Calculated properties

We ran r2SCANh on LiCuAlGaSe4 in Ama2 and found that its calculated energy band gap is 1.5 eV.
We ran HSE06 on Lu2Ru2O7 in Fd-3m and found that its maximum atom-resolved spin moment is 1.681 Bohr magnetons.
When TaRuCo2 in P4/mmm is calculated with PBEsol, the electronic density of states near the Fermi level (within about 0.2 eV) is 1.018 states/eV per atom and the average band velocity magnitude at EF is 3.245 10⁵ m/s.
We ran PBEsol on TaNbNiAl in F-43m and found that its bulk modulus K is 169 GPa.
When Ba4TiRu3O12 in R-3m (at 7.5 GPa) is calculated with r2SCAN+SOC (remark: doubtful: the average over energy may be far from the value at the Fermi level itself, and can even change the other way), the electronic density of states near the Fermi level (within about 0.4 eV) is 0.301 states/eV per atom.
When ZnPbSn2O6 in R3 is calculated with revTPSS (remark: doubtful: it includes the strain energy of another functional's geometry), the heat of formation is -1.5 eV/atom.
We ran MS0 on TiCo2Al2 in R3m (uniaxial strain ε = -1% along [0001]) and found that its total magnetic moment per atom is 0.6 Bohr magnetons per atom.
We ran r2SCAN on Ge2Si2C in Imm2 and found that its electronic density of states near the Fermi level (within about 0.2 eV) is 0.070 states/eV per atom.
We ran r2SCAN on Ti2W7 in P-3m1 (+3.6% uniaxial strain along [1-100], other dimensions held) and found that its electronic density of states near the Fermi level (within about 0.2 eV) is 0.692 states/eV per atom, its strain energy is 21.54 meV atom⁻¹ and its applied uniaxial stress (σ > 0 for tension) is 12.04 GPa.
When SiSn in P63mc is calculated with r2SCAN, the 50th-percentile optical transition energy is 3.417 eV and the relative energy vs. the P3m1 polymorph is 2.76 meV atom⁻¹.
We ran LDA on fluorite-type PtAl2 and found that its elastic stiffness c44 is 48.18 GPa, its Poisson's ratio (Hill) is 0.365, its aggregate compressional wave velocity VP is 4.960 km s⁻¹, its isotropic aggregate VS is 2.285 km s⁻¹ and its θD^el is 299.4 K.
We ran PET-OMAD-S (machine-learned potential) on ordered Si1.5Ge0.5C in C222 (P = 9 GPa) and found that its mean atomic volume is 13 Å³ per atom.
We ran r2SCANh on C6H11NO2 in P-1 (uniaxial strain ε = +1.5% along [010]) (remark: doubtful: a label or description may not fit the structure that was computed) and found that its calculated smallest direct gap is 6.267 eV.
When ScAgCd2 in Fm-3m is calculated with r2SCAN, the calculated energy band gap is 0.0 eV.
We ran HSE06 on Zn3Se2Te in I-4m2 and found that its calculated smallest direct gap is 2.022 eV and its 50th-percentile optical transition energy is 6.157 eV.
When SrTa4O11 in P6_322 (uniaxial strain ε = -1% along [1-100]) is calculated with HSE06, the calculated energy band gap is 5.0 eV.